the reaction Mo(NH3)Cl5* → Mo(NH2)Cl5* + H* on Mo/N-terminated β-Mo2N(001) by harmonic transition-state theory on RPBE//rev-vdW-DF2 (remark: the path may rise further; only an estimate, as no saddle converged) -> log10 of the rate constant of the forward reaction in s⁻¹ at 200 °C 3.6, log10 of the rate constant of the forward reaction in s⁻¹ at 300 °C 5.1, log10 of the rate constant of the forward reaction in s⁻¹ at 400 °C 6.2, log10 of the site-normalized backward rate constant in s⁻¹ at unit coverages, 300 °C 5.7
Re [P63/mmc], Pt on Re's site by optB86b-vdW on r²SCAN geometries (remark: not checked against measurements) -> dissolution energy of Pt, referenced to bulk Pt -0.64 eV